Simulation summary

We ran ωB97X-D3(BJ) on gaseous CF2⁻ (doublet, anion of: difluorocarbene) and found that its zero-point energy correction is 0.133 eV. We ran r²SCAN-D4//ωB97X-D3(BJ) on the gas-phase dissociative ionization e⁻ + BHMeCl → BHCl⁺ + CH3 + 2 e⁻ (remark: not checked against measurements) and found that its thermochemical threshold at 0 K is 11.95 eV. When Ta(CF3)Cl4 → Ta(CF3)Cl3 + Cl (gas phase) is calculated with PBE0-D3(BJ)//ωB97X-D3(BJ) (remark: not checked against measurements), the bond dissociation energy at 0 K is 3.72 eV. When H3O⁺-assisted hydrolysis of Si(CH3)3–OSiH3 (a cluster mimicking low-k organosilica) at the Si–O bond in water (explicit solvation by 3 further H2O, 1 mol dm⁻³ etchant, associative mechanism as an alternative to the lowest route found) is calculated with ωB97M-V/SMD//B3LYP-D4 (remark: this method missed its lab check; probably too high, as the hydronium must stay beside the bond), the ΔG‡(25 °C, largest rise from reactants or any earlier minimum) is 99.1 kJ mol⁻¹. We ran rev-vdW-DF2//r²SCAN+rVV10 on the reaction O-H* + Mo(C6H6)2 → O-Mo(C6H6)(C6H6·H)* on Cu2O(100) with 5.6 bridging OH per nm² (a model of copper's native oxide) (1.43 nm² cell) (remark: r2SCAN+rVV10 missed its lab check on barriers; a lower path may exist; a structure isn't fully relaxed) and found that its transition-state energy relative to the separated reactants is 0.83 eV. When an O atom (bonded to 2 In and 1 Zn; 2.47 Å from the defect) at interstitial H (charge -1; as H on metal; nearest metals Zn at 1.7 Å, In at 1.8 Å, Zn at 3.0 Å, In at 3.2 Å and In at 3.3 Å) in amorphous In-Zn oxide (In:Zn = 2:1) is calculated with r²SCAN (remark: not checked against measurements; a learned potential made the glass; usually not the lowest form at this charge; without the cell's charged background, about 0.2 eV higher per unit of positive charge; with the core hole its sign may differ), the O 1s XPS binding energy shift (initial-state approximation) referenced to the mean of all O sites in the defect-free film is -0.40 eV and the initial-state O 1s core-level shift (CLS) from the same atom's binding energy in the pristine structure is -0.05 eV. We ran GGA-PBEsol on a SrTiO3–BaZrO3 perovskite superlattice with (110) orientation (2/2 stacking of cation planes, fully relaxed cell, P2 symmetry, pseudocubic setting a ≤ b) (remark: the same calculation in r2SCAN+rVV10 missed its lab check; the cell is polar, so this may be a frozen ferroelectric's response; omits the quantum motion that keeps real SrTiO3 non-polar) and found that its soft-mode frequency (E ∥ a) is 36 cm⁻¹, its soft-mode frequency ωs in the b direction is 36 cm⁻¹, its soft-mode frequency ωs in the c direction is 71 cm⁻¹, its fraction of the a-axis ionic permittivity due to the soft mode is 0.17, its fraction of the b-axis ionic permittivity due to the soft mode is 0.30 and its relative contribution of the soft mode to the lattice dielectric constant along c is 0.11. When one added water molecule (whole or as two hydroxyls) in amorphous In-Ga oxide (In:Ga = 1:2) (charge 0, as two hydroxyls, with O bonded to Ga at 1.97 Å, In at 2.20 Å, In at 2.64 Å, and O bonded to Ga at 1.90 Å, Ga at 1.97 Å) is calculated with r²SCAN (remark: a learned potential made the glass), the harmonic wavenumber of the highest localised defect vibration (host immobilised) is 3480 cm⁻¹ and the mean Bader charge on those oxygen atoms is -1.29 e.